First-principles data

Pt2Fe2NiSi2 (No. 8) / SevenNet-0 (machine-learned potential) (remark: doubtful: the cell and its end members may not have kept one structure) / mixing enthalpy with respect to C2/m Pt2Ni3Si2 and C2/m Pt2Fe3Si2 15.50 meV/atom
Pt2FeNi2Si2 (No. 12) / AM05 (remark: doubtful: it includes the strain energy of another functional's geometry) / mixing enthalpy with respect to C2/m Pt2Ni3Si2 and C2/m Pt2Fe3Si2 34.62 meV/atom